- LiBiHgF6 in P-31c: DFT-r2SCAN DOS effective mass m$_d$* of the conduction band 0.86 m_0, conduction-band effective DOS at 300 K 2e+19 per cm³, energy separation to the next conduction band 0.44 eV, hole effective mass m$_p$* 1.6 m_0, valence-band density-of-states effective mass 2.5 m_0, hole effective density of states (Nv) at 300 K 9.8e+19 per cm³
- EuAlTaO$_5$ in C2/c, #15: DFT-r2SCAN effective mass m$_n$* for electrons 9° away from the c axis 0.53 m_0, effective mass of conduction electrons along a direction inclined 9° to the reciprocal lattice vector a* 2.9 m_0, electron effective mass along [010] 3.5 m_0